cobalt sulfate (Pmn21, orthorhombic) by r2SCAN+U => S–O nearest-neighbor distance 1.45 Å, Co–O nearest-neighbor distance 2.05 Å
GdAl22O34 (P-1, triclinic) by r2SCAN shifted to the HSE06 gap => static refractive index n(0) 1.68, optical permittivity ε_opt 2.81, 589 nm refractive index 1.70, birefringence Δn at long wavelengths 0.089, optical birefringence at 589 nm 0.086, threshold energy for direct absorption of 1 per micrometer 1.62 eV
AuSe (C2/c) by r²SCAN => density of states at the Fermi level with spin-orbit coupling 0.26 per eV per atom
tantalum arsenide (I41md, tetragonal) by r²SCAN => total solar absorptance of an opaque surface 51 %, visible light transmission (VLT) through a 10 nm film 24 %, hyperbolic spectral bandwidth Δ(ħω) 0.00 eV, mean imaginary dielectric constant ε₂ due to interband transitions at wavelengths of 800 to 2500 nm 27
C10H14O3 (P21, monoclinic) by r2SCAN+rVV10 => volume 8.0 A^3/atom
Fe3Ni4 (Immm, orthorhombic) by r²SCAN => enthalpy of formation -0.09 eV atom⁻¹
Mg3Au (P63/mmc) by r²SCAN => maximum ρλ over the transport axes 21.0 ×10⁻¹⁶ Ω m²
RbEr(SeO3)Cl2 (P21/c, monoclinic) by r²SCAN => enthalpy of formation -2.25 eV atom⁻¹
CaYIn (P63/mmc, hexagonal) by r²SCAN => enthalpy of formation -0.51 eV atom⁻¹
Hf2Te3 (R-3, rhombohedral) by r2SCAN+rVV10 => reflectance at 450 nm 33 %, reflectance at 550 nm 37 %, reflectance at 633 nm 34 %, reflectance at 650 nm 34 %
Ca8LaPt6 (R-3, rhombohedral) by r²SCAN => average Bader volume of Ca 15.2 Å3, average Bader volume of La 22.5 Å3, average Bader volume of Pt 39.8 Å3
Y3Sc7 (C2/m, monoclinic) by r²SCAN => elastic stiffness constant C11 94.5 GPa, elastic stiffness constant C12 30.5 GPa, elastic stiffness constant C13 18.1 GPa, elastic stiffness constant C22 76.3 GPa, elastic stiffness constant C23 36.0 GPa, elastic stiffness constant C33 91.9 GPa